## In4Sc5Zr [P4/mmm, No. 123], (110) surface plane, t_film = 7.0 Å
DFT-PBEsol results
γ_surf: 1.2 J/m2

## BaMg4Pd [Pmma, No. 51]
DFT-r2SCAN results
average DOS within approximately ±0.4 eV of the Fermi level: 0.568 states/eV per atom

## Ge5Sn [P63mc, No. 186], germanium-site arsenic (AsGe) (site 4 of 5), 1 of 40 replaced
DFT (LDA) results
remark: doubtful
net spin magnetisation per cell: 0.314 Bohr magnetons
largest local magnetic moment (spin contribution): 0.032 Bohr magnetons

## NbTe4W [Cm, No. 8], 2D slab, 1L
r2SCAN+rVV10 results
cleavage energy: 0.4 J/m2

## MnP-type PtSi, platinum-site iron (FePt), 1 of 16 replaced
DFT (LDA) results
average DOS within approximately ±0.4 eV of the Fermi level: 0.264 states/eV per atom

## Co4FeNi3 [P-6m2, No. 187]
MEAM (force field) results
atomic volume: 11 Å³/atom

## Ag2CdGeS4 [I-42m], (100) surface, 13.9 Å film
DFT-HSE06 results
γ_surf: 0.6 J/m2

## As3B2In2P [Cm, No. 8], (010) surface plane, t_film = 9.3 Å
DFT-r2SCAN results
mean nearest-neighbour (NN) spacing: 2.177 Å
separation of the film's two opposite outermost atomic planes: 8.663 Å
separation of the closest pair of atoms: 1.921 Å

## LaPdAgSn2 [P4/nmm], (100) surface, 4.6 Å film
DFT-HSE06 results
remark: doubtful: it includes the strain energy of another functional's geometry
γ_surf: 1.0 J/m2

## BaIrGa6 [P4/mmm]
DFT-HSE06 results
average DOS within approximately ±0.4 eV of the Fermi level: 0.328 states/eV per atom

## CsCuSe [Cmcm], (100) surface, 5.4 Å film
DFT-PBEsol results
calculated lowest direct bandgap: 1.243 eV

## Ca4H12Rh3 [Im-3m, No. 229], hydrogen-site nitrogen (NH) (1-fold site), 1 of 24 replaced
DFT-PBEsol results
remark: doubtful
substitutional energy: 0.7 eV

## OPdSc3 [Cmcm, No. 63], (110) surface plane, t_film = 6.4 Å
DFT-PBEsol results
E_vac − E_F: 2.9 eV

## Cd2MgSe3 [P-3m1, No. 164], (10-10) surface plane, t_film = 13.7 Å
DFT-PBEsol results
IP: 5.9 eV

## MoReS3Se [Cm, No. 8], 2D slab, layer count 2
rVV10 results
cleavage energy: 0.5 J/m2

## HfMo14V [Cmmm, No. 65]
DFT-r2SCAN results
average DOS within approximately ±0.4 eV of the Fermi level: 0.533 states/eV per atom

## LaPS2Y2 [P1, No. 1]
DFT-r2SCAN results
average DOS within approximately ±0.4 eV of the Fermi level: 0.383 states/eV per atom
energy relative to the composition-weighted average of Y3PS2 and La3PS2 in their C2/m forms: 19.63 meV/atom

## CaYPd5Ge2 [P4/mmm]
r2SCAN+SOC results
average DOS within approximately ±0.4 eV of the Fermi level: 0.462 states/eV per atom

## ζ′-Au5Sn, tin-site lead (PbSn), 1 of 4 replaced
DFT-r2SCAN results
average DOS within approximately ±0.4 eV of the Fermi level: 0.257 states/eV per atom

## YSi [Cmcm]
HISS+SOC results
atomic volume: 22 Å³/atom

## Co3OsV4 [Im-3m, No. 229]
DFT-PBEsol results
atomic volume: 12 Å³/atom

## Bi2F2OSr2Ti2 [Fmmm, No. 69]
SOGGA results
average DOS within approximately ±0.4 eV of the Fermi level: 0.355 states/eV per atom

## TiIn, (001) film, about 10 Å thick ({10-10} on the underlying hexagonal axes), with Ga for the outermost In
SOGGA results
net magnetization: 0.5 Bohr magnetons per atom

## Mn3Nb2Ta [P4/mmm, No. 123], (110) surface plane, t_film = 8.6 Å
DFT-PBEsol results
E_vac − E_F: 4.6 eV